Computed values

At the GW (G0W0 from r²SCAN) level, In₂SeS₂ in P3̄m1, trigonal shows a calculated energy band gap of 1.24 eV.
According to r²SCAN, ErMo₂Al₄ in I4/mmm, tetragonal has a density of electronic states at ε_F of 0.44 per eV per atom.
According to r²SCAN, Sc₂Cu₂Al in P4/mbm, tetragonal has a modulus of rigidity (G) of 42.7 GPa, a Young's modulus (Y) of 112 GPa, a Poisson coefficient of 0.31, a ρ_calc of 4.78 g/cc, a K of 98.1 GPa and a universal elastic anisotropy index of 1.3.
At the r²SCAN level, KZn₂(BO₃)Cl₂ in R32, rhombohedral shows a K 3p PDOS per atom integrated over occupied states of 6.0, a mean energy of the filled potassium 3p states measured from the valence band edge of -11.67 eV, a Zn 3d PDOS per atom integrated over occupied states of 9.9, a mean energy of the filled zinc 3d states measured from the valence band edge of -4.14 eV, a B 2p PDOS per atom integrated over occupied states of 1.0 and a mean energy of the filled boron 2p states measured from the valence band edge of -4.45 eV.
At the r²SCAN+rVV10 shifted to the HSE06 gap level, C₁₄H₁₄MoO₆ in P1̄, triclinic shows a n (λ = 589 nm, E at 30° to b) of 1.79, a principal index of refraction at λ = 589 nm with vibration direction 20° from c of 1.91 and a refractive index at 589 nm for light polarized at 41° to a of 1.93.
According to r²SCAN, the 193Ir Mössbauer spectrum of Zr₅Ti₄Ir₄ in I4/m, tetragonal has an isomer shift (IS) at the Ir site relative to Ir metal of 2.57 mm/s.
At the HSE06 level, Sr₆Co₅O₁₅ in C2, monoclinic shows a calculated direct gap E_g^dir of 2.44 eV.
According to r²SCAN, the 119Sn Mössbauer spectrum of Li₃PaSn₂Se₆ in C2/m, monoclinic has a tin isomer shift referenced to SnO₂ or CaSnO₃ of 3.91 mm/s, an electric quadrupole splitting at the tin nucleus of -0.04 mm/s, a V_zz(Sn) of 0.47 ×10²¹ V/m² and a η_Q(Sn) of 0.43.